Ag1 Al1 Si1 Te4 (space group #7); r²SCAN; density ρ 5.02 g/cc; energy relative to the most stable decomposition products 17 meV per atom; cohesive energy 3.17 eV atom⁻¹